DFT results

crystal & system & functional & remark & transition-state Hirshfeld charge of the reacting hydrogen atom [e] & position of the slab's highest filled level on the vacuum scale following the reaction and release of any volatile product [eV] & lowest unoccupied energy level of the product slab with respect to vacuum, without any gaseous by-product [eV] & reaction-induced change in the cell's outward surface dipole, with any gaseous byproduct removed, relative to the surface before the step [e Å] \\
\hline
amorphous SiO₂ with 4.1 × 10¹⁴ OH groups/cm² & reaction O-H* + Si3H8 → O-SiH2(SiH3)* + SiH4 (first ligand exchange), lateral cell size 1.45 nm² & r2SCAN+rVV10 & one patch of a glass that a learned potential made & 0.10 & -7.65 & -2.03 & -0.08 \\
β-Si3N4(0001) with 6.0 NH2 and 6.0 NH per nm² & reaction N-Zr(C5H5)(NMe2)2* + N2H4 → N-Zr(C5H5)(NMe2)(NHNH2)* + HNMe2 (co-reactant's ligand exchange; following N-H* + ZrCp(NMe2)3 → N-Zr(C5H5)(NMe2)2* + HNMe2; the grafted Zr is bonded to one NH of the surface), 1.50 nm² cell & r2SCAN+rVV10 & - & 0.04 & -4.27 & -1.04 & 0.06 \\